First-principles data

Within harmonic transition-state theory on optB88-vdW//rev-vdW-DF2, the step from cyclo[CH(O)CHCH2CHCHCH]* and O* (initial state) to cyclo[CCH(O)CHCH2CHCH]* and OH* (final state) on the Ir(211) facet (remark: the same calculation in rev-vdW-DF2 missed its lab check on barriers) is found to have a log₁₀(k_1/s⁻¹), forward step, per site with θ = 1 for each adsorbed reactant, T = 200 °C of -2.7, a log₁₀(k_1/s⁻¹), forward step, per site with θ = 1 for each adsorbed reactant, T = 300 °C of 0.1, a log₁₀(k_1/s⁻¹), forward step, per site with θ = 1 for each adsorbed reactant, T = 400 °C of 2.0 and a log10 k_b (s⁻¹ per site, unit coverages) at 300 °C of 4.2.
Al(CH3CH(CH2)CH3)I* decomposition to Al(CH3CH(CH2)CH3)* + I* on the aluminum-terminated (110) surface of Al3Ti was studied in harmonic transition-state theory on rev-vdW-DF2 (remark: this method missed its lab check on barriers), where its base-10 logarithm of the forward reaction rate constant in s⁻¹ at 200 °C equals 11.0, its base-10 logarithm of the forward reaction rate constant in s⁻¹ at 300 °C equals 11.2, its base-10 logarithm of the forward reaction rate constant in s⁻¹ at 400 °C equals 11.4 and its log10 k_b (s⁻¹ per site, unit coverages) at 300 °C equals 12.3.
the reaction CC(O)CO* → CC(C)O* + O* on Mo(111) was studied in harmonic transition-state theory on optB88-vdW//rev-vdW-DF2 (remark: the same calculation in rev-vdW-DF2 missed its lab check on barriers), where its base-10 logarithm of the forward reaction rate constant in s⁻¹ at 200 °C equals 4.8, its base-10 logarithm of the forward reaction rate constant in s⁻¹ at 300 °C equals 6.3, its base-10 logarithm of the forward reaction rate constant in s⁻¹ at 400 °C equals 7.3 and its log10 k_b (s⁻¹ per site, unit coverages) at 300 °C equals -1.8.
the reaction AlH(CH3)2Cl* + Rh(PF3)2* → Al(CH3)2Cl* + RhH(PF3)2* on Al/Rh-terminated RhAl(110) was studied in harmonic transition-state theory on RPBE//rev-vdW-DF2 (remark: a bond is so stretched that an adsorbate may be little more than its pieces; the barrier may be far too high, as the path may not begin at the reactant's lowest pose; only an estimate, as no saddle converged), where its log₁₀(k_1/s⁻¹), forward step, per site with θ = 1 for each adsorbed reactant, T = 200 °C equals -7.3, its log₁₀(k_1/s⁻¹), forward step, per site with θ = 1 for each adsorbed reactant, T = 300 °C equals -4.0 and its log₁₀(k_1/s⁻¹), forward step, per site with θ = 1 for each adsorbed reactant, T = 400 °C equals -1.7.
CH3OH_ad → CH3_ad + OH_ad on NiSi(010) (Ni/Si-term., b < a < c) was studied in harmonic transition-state theory on rev-vdW-DF2 (remark: this method missed its lab check on barriers), where its base-10 logarithm of the forward reaction rate constant in s⁻¹ at 200 °C equals 3.4, its base-10 logarithm of the forward reaction rate constant in s⁻¹ at 300 °C equals 5.3, its base-10 logarithm of the forward reaction rate constant in s⁻¹ at 400 °C equals 6.6, its log10 k_b (s⁻¹ per site, unit coverages) at 300 °C equals -10.4 and its log10 of the reactive sticking coefficient at 300 °C equals -3.7.
C2H5(a) → C2H4(a) + H(a) on the Cu(111) facet was studied in harmonic transition-state theory on rev-vdW-DF2 (remark: this method missed its lab check on barriers), where its base-10 logarithm of the forward reaction rate constant in s⁻¹ at 200 °C equals 6.2, its base-10 logarithm of the forward reaction rate constant in s⁻¹ at 300 °C equals 7.4, its base-10 logarithm of the forward reaction rate constant in s⁻¹ at 400 °C equals 8.2 and its log10 k_b (s⁻¹ per site, unit coverages) at 300 °C equals 7.4.
the reaction of adsorbed Ta(CH3) with adsorbed H to give adsorbed Ta and adsorbed CH4 on the Al-terminated (110) surface of Al3Ta was studied in harmonic transition-state theory on RPBE//rev-vdW-DF2 (remark: the saddle is only one stage's, and another may be higher; a lower minimum lies just before the saddle; DFT didn't follow the whole path), where its log₁₀(k_1/s⁻¹), forward step, per site with θ = 1 for each adsorbed reactant, T = 200 °C equals 8.5, its log₁₀(k_1/s⁻¹), forward step, per site with θ = 1 for each adsorbed reactant, T = 300 °C equals 9.3 and its log₁₀(k_1/s⁻¹), forward step, per site with θ = 1 for each adsorbed reactant, T = 400 °C equals 9.9.
Within harmonic transition-state theory on RPBE//rev-vdW-DF2, the conversion of CH* + O* to OH* + C* on the Ru(0001) slab is found to have a log₁₀(k_1/s⁻¹), forward step, per site with θ = 1 for each adsorbed reactant, T = 200 °C of -5.8, a log₁₀(k_1/s⁻¹), forward step, per site with θ = 1 for each adsorbed reactant, T = 300 °C of -2.4, a log₁₀(k_1/s⁻¹), forward step, per site with θ = 1 for each adsorbed reactant, T = 400 °C of 0.0 and a log10 k_b (s⁻¹ per site, unit coverages) at 300 °C of 4.2.
Within harmonic transition-state theory on RPBE//rev-vdW-DF2, NbF2_ads → NbF_ads + F_ads on silicon-terminated NbSi2(10-12) (remark: the surface itself rearranges; the saddle has no imaginary mode on a rigid slab) is found to have a base-10 logarithm of the forward reaction rate constant in s⁻¹ at 200 °C of 8.6, a base-10 logarithm of the forward reaction rate constant in s⁻¹ at 300 °C of 9.3 and a base-10 logarithm of the forward reaction rate constant in s⁻¹ at 400 °C of 9.8.
Within harmonic transition-state theory on r²SCAN+rVV10//rev-vdW-DF2, Si2Cl6* → 2 SiCl3* on Si-terminated TaSi2(10-12) (remark: the same calculation in rev-vdW-DF2 missed its lab check on barriers; a lower path, on which other bonds change too, may exist; DFT didn't follow the whole path) is found to have a base-10 logarithm of the forward reaction rate constant in s⁻¹ at 200 °C of 3.0, a base-10 logarithm of the forward reaction rate constant in s⁻¹ at 300 °C of 4.7, a base-10 logarithm of the forward reaction rate constant in s⁻¹ at 400 °C of 5.9, a log10 k_b (s⁻¹ per site, unit coverages) at 300 °C of -6.6 and a log10 of the reactive sticking coefficient at 300 °C of -8.0.
*Al(CH3CH(CH2)CH3)3I → *Al(CH3CH(CH2)CH3)3 + *I on γ-TiAl(110) (Al-terminated) was studied in harmonic transition-state theory on r²SCAN+rVV10//rev-vdW-DF2 (remark: the same calculation in rev-vdW-DF2 missed its lab check on barriers; the slab's lower magnetic state isn't used), where its base-10 logarithm of the forward reaction rate constant in s⁻¹ at 200 °C equals 9.4, its base-10 logarithm of the forward reaction rate constant in s⁻¹ at 300 °C equals 10.0, its base-10 logarithm of the forward reaction rate constant in s⁻¹ at 400 °C equals 10.5 and its log10 k_b (s⁻¹ per site, unit coverages) at 300 °C equals 10.0.
Within harmonic transition-state theory on optB88-vdW//rev-vdW-DF2, the breakup of an adsorbed B2 molecule into 2 surface-bound boron atoms on the Si-terminated (112) face of MoSi2 in its tetragonal structure (remark: the same calculation in rev-vdW-DF2 missed its lab check on barriers; the surface itself rearranges; the barrier may be far too high, as the path may not begin at the reactant's lowest pose; only an estimate, as no saddle converged) is found to have a base-10 logarithm of the forward reaction rate constant in s⁻¹ at 200 °C of 2.6, a base-10 logarithm of the forward reaction rate constant in s⁻¹ at 300 °C of 4.5 and a base-10 logarithm of the forward reaction rate constant in s⁻¹ at 400 °C of 5.8.